Computed values

Q: What does r2SCAN give for an O vacancy with added H near the interface of SiO2 on the polar faces of GaN (1.4 Å into the amorphous SiO2 from interface 2, the N face, (000-1), of GaN against SiO2) (remark: one site in one model; a metastable level in HSE06; the passivant doesn't stay bonded at the defect; a nearby site is lower; a lower state of another sort isn't counted; the same calculation in HSE06 missed its lab check)?
A: The transition level above valence band of GaN (+2/+1) is 0.39 eV.